With ωB97X-D3(BJ), we obtain for the product complex of the gas-phase protolysis Sn(N(CH3)2)4 + HCOOH → Sn(N(CH3)2)3(HCOO) + HN(CH3)2 (singlet) a r_Sn–N (bond cleaved in the reaction) of 2.40 Å, a Mayer bond order for the tin–nitrogen bond that undergoes cleavage in the reaction of 0.40, a r_H–O (bond cleaved in the reaction) of 2.53 Å, a Mayer bond order for the hydrogen–oxygen bond that undergoes cleavage in the reaction of 0.00, a tin–oxygen distance for the bond that the reaction forms of 2.28 Å and a tin-oxygen bond order from Mayer analysis for the bond that the reaction forms of 0.90.